Calculated properties

| formula | case | method | remark | ionization potential [eV] |
|---|---|---|---|---|
| Sn3PbS2Se2 | 2D sheet | PBEsol | doubtful | 4.17 |
| indium monosulfide (InS) | 2D sheet | PBE | - | 5.67 |
| NbSeI2 | 2D sheet, -2.4% in-plane biaxial strain | PBE | - | 5.10 |
| germanium phosphide (GeP) | 2D sheet, -1.2% in-plane biaxial strain | PBEsol | - | 5.56 |
| WMoO6 | 2D sheet, +3% in-plane biaxial strain | rVV10 | doubtful | 9.05 |
| SnBiSbSe4 | 2D sheet | HSEsol | doubtful | 5.88 |
| HfPtS4 | 2D sheet, +0.5% in-plane biaxial strain | HSE03 | - | 6.43 |
| ZrPtS2Se2 | 2D sheet, -0.75% in-plane biaxial strain | HSE06@PBE | doubtful | 5.77 |
| molybdenum diselenide (MoSe2) | 2D sheet | HSE06@PBE | - | 5.47 |
| germanium selenide (GeSe) | 2D sheet, +2% in-plane uniaxial strain perpendicular to the shortest lattice vector | PBE | - | 4.23 |
| SnGeS2 | 2D sheet | HSE06@PBE | - | 5.08 |
| chromium disulfide (CrS2) | 2D sheet | PBE | - | 5.86 |